At the rev-vdW-DF2 level, Ti(cyclo[CCHCHCHCH])(CH3)2Cp adsorbed on Si/Ti-terminated C54-TiSi2(131) (axes a < b < c) (remark: an adsorbate's ring lies on the surface, and has nearly left its metal) shows a shortest bond from adsorbate Ti to surface Si of 2.98 Å, a shortest bond from adsorbate Ti to surface Ti of 3.23 Å, a shortest bond from adsorbate C to surface Ti of 2.09 Å, a shortest bond from adsorbate H to surface Ti of 2.01 Å, a longest Ti-C bond length within the adsorbate of 2.42 Å and a longest C-C bond length within the adsorbate of 1.44 Å.